Simulation summary

r2SCAN+rVV10 gives La2NaSb2Se2I (001) in P4/nmm, No. 129 a work function Φ of 4.00 eV.
r2SCAN predicts that In2La (112) in Imma, No. 74 has a work function Φ of 3.62 eV.
r2SCAN gives Sn4Cu4Pr3 (011) in Immm, No. 71 a work function Φ of 3.69 eV.
r2SCAN predicts that TiZr2Si2 (111) in P4/mbm, No. 127 has a work function Φ of 4.08 eV.
r2SCAN gives InIrRuHf (110) in F-43m, No. 216 a work function Φ of 4.42 eV.
r2SCAN gives Ga2Hf (116) in I41/amd, No. 141 a work function Φ of 4.34 eV.
r2SCAN gives Cu2MnSr2N (130) in Cmmm, No. 65 a work function Φ of 3.35 eV.
r2SCAN gives the (112) surface of Fe4Co in I4/mmm a work function Φ of 4.23 eV.
r2SCAN predicts that the (001) surface of SrTaO3 in Pnma has a work function Φ of 3.20 eV.
r2SCAN gives the (0001) surface of NaZr3O2N2 in R-3m a work function Φ of 2.86 eV.
r2SCAN predicts that Pd2NiTe2 (20-21) in P321, No. 150 (no spin) has a work function Φ of 4.77 eV.
r2SCAN+rVV10 predicts that RhTe (20-21) in P63/mmc, No. 194 has a work function Φ of 4.80 eV.
r2SCAN gives AlPt4Ge2Si (100) in P21, No. 4 a work function Φ of 4.92 eV.
r2SCAN gives the (201) surface of Sc5Pt2In4 in Pbam a work function Φ of 3.55 eV.
r2SCAN predicts that the (021) surface of Fe2CoB3 in P-1 has a work function Φ of 5.12 eV.
r2SCAN predicts that NbRuO4 (110) in P21/c, No. 14 has a work function Φ of 5.18 eV.
r2SCAN predicts that TaHf (111) in Cmmm, No. 65 has a work function Φ of 4.35 eV.
r2SCAN+rVV10 gives the (011) surface of NbTe2Se2 in C2/c a work function Φ of 4.41 eV.
r2SCAN predicts that Sn4ZnPt5Pd4Sc5 (120) in I-4, No. 82 has a work function Φ of 4.05 eV.
r2SCAN gives NiAgO2 (102) in Pmmn, No. 59 a work function Φ of 4.92 eV.
r2SCAN+rVV10 gives CuLa2N3 (001) in Immm, No. 71 a work function Φ of 2.68 eV.
r2SCAN gives Ti5ScN3 (010) in Imma, No. 74 a work function Φ of 3.01 eV.
r2SCAN predicts that the (105) surface of PbY2O2 in I4/mmm has a work function Φ of 3.43 eV.
r2SCAN gives Th2CaGe2 (211) in P4/mbm, No. 127 a work function Φ of 3.12 eV.
optB86b-vdW predicts that TaTeS (0001) in P-3m1, No. 164 has a work function Φ of 4.98 eV.
r2SCAN+rVV10 predicts that Au2Mo2Nb (110) in I4/mmm, No. 139 has a work function Φ of 4.57 eV.
r2SCAN gives the (221) surface of TiFeIr2 in Fm-3m a work function Φ of 4.18 eV.
r2SCAN gives RhNb (101) in P4/mmm, No. 123 a work function Φ of 4.53 eV.
r2SCAN predicts that the (031) surface of NbPt2 in Immm has a work function Φ of 4.80 eV.
r2SCAN predicts that FeB-type HfSi (210) has a work function Φ of 4.15 eV.
r2SCAN gives Mo2TlO5 (100) in C2/m, No. 12 a work function Φ of 2.94 eV.
PBEsol predicts that the (103) surface of YbRh2Ge2 in P4/nmm has a work function Φ of 4.22 eV.